Calculated properties

gas-phase electron-impact dissociative ionization e + RuO2Br → RuO2⁺ + Br + 2e; B2GP-PLYP-D3(BJ)//ωB97X-D3(BJ) (remark: not checked against measurements); thermochemical threshold energy at 0 K 13.07 eV